Simulation summary

crystal	space group	theory	average electron effective mass [m₀]
Ca2Bi2Se5	P-3m1, #164	LDA	0.17